When an O atom (bonded to 3 Ga; 3.38 Å from the defect) at interstitial H (charge +1; as a hydroxyl; nearest metals Ga at 2.4 Å, Zn at 2.6 Å, Ga at 2.6 Å, In at 2.7 Å and In at 2.7 Å) in a-InGaZnO4 obtained at a quenching rate of 270 K ps⁻¹ is calculated with HSE06 on r2SCAN geometries (remark: such values missed their lab check; a learned potential made the glass), the nuclear quadrupole coupling constant C_Q of ¹⁷O is 3.96 MHz.
We ran DFT-r2SCAN on an O atom (bonded to 1 In and 3 Zn; 2.79 Å from the defect) at an O vacancy holding one H (charge -1; as H on metal; the missing O was bonded to 1 In, 1 Ga and 2 Zn; nearest metals Zn at 1.9 Å, Ga at 1.9 Å, In at 2.2 Å, Zn at 2.3 Å and Zn at 3.4 Å) in amorphous 5:1:6 indium-gallium-zinc oxide (remark: such values missed their lab check; a learned potential made the glass; it may ionize in a larger cell; metals trap two of the electrons, and in HSE06 such forms are almost never as stable as charge +1) and found that its nuclear quadrupole coupling constant C_Q of ¹⁷O is -1.04 MHz and its ηQ is 0.62.